First-principles data

Q: What does r2SCAN give for tetragonal Pd7As2Te (I4/mmm, #139)?
A: The N_4d(E_F) of Pd in states/(eV·Pd atom) is 0.36, the N_4s(E_F) of As in states/(eV·As atom) is 0.057, the N_4p(E_F) of As in states/(eV·As atom) is 0.48, the N_5s(E_F) of Te in states/(eV·Te atom) is 0.056 and the N_5p(E_F) of Te in states/(eV·Te atom) is 0.55.

Task: estimate the r2SCAN result for rhombohedral GdAl3B4O12 (R32, #155).
Answer: 5d orbital population per Gd atom (occupied states) 1.1, centroid of the occupied Gd 5d PDOS (E_VBM = 0) -3.13 eV, 4f orbital population per Gd atom (occupied states) 7.1, centroid of the occupied Gd 4f PDOS (E_VBM = 0) -2.61 eV, 3p orbital population per Al atom (occupied states) 0.7 and centroid of the occupied Al 3p PDOS (E_VBM = 0) -4.51 eV

Q: What does r2SCAN+rVV10 shifted to the HSE06 gap give for tetragonal In2NaRbBr8 (I-4m2, #119)?
A: The ordinary refractive index at 589 nm is 1.74 and the refractive index along the c axis at 589 nm is 1.83.

Q: What does r2SCAN give for Sc3AlN (Pm-3m)?
A: The 3d orbital population per Sc atom (occupied states) is 1.8, the band center ε_3d − E_F of occupied Sc states is -2.31 eV, the 3p orbital population per Al atom (occupied states) is 2.8, the band center ε_3p − E_F of occupied Al states is -1.96 eV, the 2p orbital population per N atom (occupied states) is 4.2 and the band center ε_2p − E_F of occupied N states is -4.51 eV.